Calculated properties

osmium aluminum silicide (Os6AlSi) (space group P4/mmm, #123); DFT (LDA); volume: 13.7 A^3/atom
Na3HCl2 (space group P-3m1); DFT-PBEsol; low-frequency dielectric constant: 8.5
Na2CdOTe (space group P4/mmm, #123); SevenNet-0 (machine-learned potential); volume: 20.1 A^3/atom
titanium gallium carbide (Ti3GaC) (space group Cmcm, #63), uniaxially strained by -1.6% along [001]; AM05; density of electronic states g(E) within roughly 0.2 eV on either side of the Fermi level: 0.704 states/eV per atom
Zr2RhNiCu2Al2 (space group P-4m2, #115); DFT (LDA); density of electronic states g(E) within roughly 0.2 eV on either side of the Fermi level: 0.612 states/eV per atom
Ga2AlPSb2 (space group I-4m2, #119); DFT-PBEsol; ΔHf: 0.06 eV/atom
Ca2MnI6 (space group P-31m); rVV10 (remark: without LO-TO splitting); highest phonon wavenumber at q = 0 (without LO–TO splitting): 197 cm-1
ordered Ge0.5Si0.5C (space group P-4m2, #115), biaxially strained by +3% in the (001) plane; RS-DDH; calculated band gap: 2.52 eV
lead mercury telluride (Pb3HgTe4) (space group Cmmm, #65); DFT-PBEsol; theoretical density: 8.702 g/cm3; average nearest-neighbour interatomic distance: 3.130 Å; a-axis lattice constant: 8.911 Å; unit-cell parameter b: 12.69 Å; lattice constant c: 4.497 Å; mean distance d_avg of the 6 nearest atoms from the Hg site: 3.094 Å
TiTa2Mo5 intermetallic (space group I4/mmm, #139); DFT-r2SCAN; ΔHf: -0.14 eV/atom
Sn2SiGe3 (space group Cm, #8); PET-OMAD-S (machine-learned potential) (remark: without LO-TO splitting); highest phonon wavenumber at q = 0 (without LO–TO splitting): 362 cm-1
Sb2BiPTe2Se4 (space group Cm, #8); r2SCAN+D3(BJ); average distance from Bi to its 5 nearest neighbors: 2.925 Å; average distance from P to its 5 nearest neighbors: 2.851 Å
barium nickel silver arsenide (Ba2NiAgAs2) (space group P-6m2, #187); optB86b-vdW; density of electronic states g(E) within roughly 0.2 eV on either side of the Fermi level: 0.651 states/eV per atom
Au6TeSe6 (space group R-3m, #166); DFT-PBEsol; density of electronic states g(E) within roughly 0.4 eV on either side of the Fermi level: 0.443 states/eV per atom
cobalt palladium carbide (Co3PdC) (space group Pm-3m, #221); AM05+SOC; net magnetic moment μ: 0.80 Bohr magnetons per atom
TiCrNiAl intermetallic (space group F-43m, #216), uniaxially strained by +2.4% along [001]; AM05; net magnetic moment μ: 0.28 Bohr magnetons per atom